{"compound": "Ag2InGaSeTe3", "space_group": "Cm", "system": "Cm order with 50% unlike pairs", "method": "DFT (PBEsol)", "E_rel (reference: P1 ordering, 67% unlike pairs) [meV/atom]": 24.75}
{"compound": "MgIn2SeSTe2", "space_group": "Cm", "method": "PBE0+SOC", "remark": "doubtful: it includes the strain energy of another functional's geometry", "E_rel (reference: P1 ordering, 67% unlike pairs) [meV/atom]": 12.62}
{"compound": "CuAgAl2S3Te", "space_group": "Cm", "method": "HSE06 hybrid DFT", "E_rel (reference: P1 ordering, 67% unlike pairs) [meV/atom]": 20.31}
{"compound": "In5As2P2Sb", "space_group": "P1", "system": "P1 order with 44% unlike pairs", "method": "HSE06 hybrid DFT", "E_rel (reference: P1 ordering, 67% unlike pairs) [meV/atom]": 2.262}